Ir(CH₂CHCH₂)₃* + O* → Ir(CH₂CHCH₂)₂(CH₂CCH₂)* + OH* on Ir(111); harmonic transition-state theory on r²SCAN+rVV10//rev-vdW-DF2 (remark: the same calculation in rev-vdW-DF2 missed its lab check on barriers; a lower path, on which other bonds change too, may exist); log10 of the forward rate constant in site⁻¹ s⁻¹ at 200 °C and unit coverages 1.1; log10 of the forward rate constant in site⁻¹ s⁻¹ at 300 °C and unit coverages 3.2; log10 of the forward rate constant in site⁻¹ s⁻¹ at 400 °C and unit coverages 4.7; log10 of the reverse rate constant in s⁻¹ at 300 °C, per site at unit coverages -21.6
elementary step CHCHCHC* + * → CHCHC* + CH* on Rh(111); harmonic transition-state theory on optB88-vdW//rev-vdW-DF2 (remark: the same calculation in rev-vdW-DF2 missed its lab check on barriers); log10(k_1/s⁻¹), forward step, T = 200 °C 3.4; log10(k_1/s⁻¹), forward step, T = 300 °C 5.1; log10(k_1/s⁻¹), forward step, T = 400 °C 6.3; log10 of the reverse rate constant in s⁻¹ at 300 °C, per site at unit coverages 4.5
CH* dissociation to C* and H* on TaSi₂(101̄2) terminated by Si; harmonic transition-state theory on r²SCAN+rVV10//rev-vdW-DF2 (remark: the same calculation in rev-vdW-DF2 missed its lab check on barriers; the surface itself rearranges); log10(k_1/s⁻¹), forward step, T = 200 °C -2.3; log10(k_1/s⁻¹), forward step, T = 300 °C 0.4; log10(k_1/s⁻¹), forward step, T = 400 °C 2.4; log10 of the reverse rate constant in s⁻¹ at 300 °C, per site at unit coverages 7.0
reaction Ta(N(CH3)2)4N* → Ta(N(CH3)2)4* + N* on N-terminated ε-TaN(10-11); harmonic transition-state theory on RPBE//rev-vdW-DF2 (remark: the saddle has no imaginary mode on a rigid slab; the barrier may be too low, as DFT didn't follow the whole path); log10(k_1/s⁻¹), forward step, T = 200 °C 0.1; log10(k_1/s⁻¹), forward step, T = 300 °C 2.3; log10(k_1/s⁻¹), forward step, T = 400 °C 3.9; log10 of the reverse rate constant in s⁻¹ at 300 °C, per site at unit coverages 5.6
bond scission of adsorbed BH₂F that gives BH₂* and F* on molybdenum (110); harmonic transition-state theory on r²SCAN+rVV10//rev-vdW-DF2 (remark: the same calculation in rev-vdW-DF2 missed its lab check on barriers); log10(k_1/s⁻¹), forward step, T = 200 °C 6.4; log10(k_1/s⁻¹), forward step, T = 300 °C 7.5; log10(k_1/s⁻¹), forward step, T = 400 °C 8.3; log10 of the reverse rate constant in s⁻¹ at 300 °C, per site at unit coverages 3.1; log₁₀ of the surface reaction probability per collision from the gas phase at 300 °C 0.0
elementary step acac* + O* → CH₃C(O)CHC(CH₂)O* + OH* on the (101̄5) surface of ruthenium, acac: acetylacetonate; harmonic transition-state theory on rev-vdW-DF2 (remark: this method missed its lab check on barriers); log10 of the forward rate constant in site⁻¹ s⁻¹ at 200 °C and unit coverages -0.7; log10 of the forward rate constant in site⁻¹ s⁻¹ at 300 °C and unit coverages 1.6; log10 of the forward rate constant in site⁻¹ s⁻¹ at 400 °C and unit coverages 3.2; log10 of the reverse rate constant in s⁻¹ at 300 °C, per site at unit coverages 2.3
reaction RhF₅(a) → RhF₄(a) + F(a) on RhSi(011) in the MnP structure with Si termination (axes b < a < c); harmonic transition-state theory on r²SCAN+rVV10//rev-vdW-DF2 (remark: the same calculation in rev-vdW-DF2 missed its lab check on barriers; the saddle is mainly another motion than the bond's breaking; further bonds break past the saddle); log10(k_1/s⁻¹), forward step, T = 200 °C 11.0; log10(k_1/s⁻¹), forward step, T = 300 °C 11.2; log10(k_1/s⁻¹), forward step, T = 400 °C 11.4; log10 of the reverse rate constant in s⁻¹ at 300 °C, per site at unit coverages -9.7
the reaction Ni(CO)4* → Ni(CO)3* + CO* on Al/Ni-terminated NiAl(110) precovered with 12.8 Al per nm², 0.94 nm² cell; harmonic transition-state theory on rev-vdW-DF2 (remark: this method missed its lab check on clean surfaces' barriers; the surface itself rearranges; an adsorbed state may be short-lived; the saddle has no imaginary mode on a rigid slab; may be too fast, as any rise to the separated fragments isn't counted); log10(k_1/s⁻¹), forward step, T = 200 °C 5.3; log10(k_1/s⁻¹), forward step, T = 300 °C 6.3; log10(k_1/s⁻¹), forward step, T = 400 °C 6.9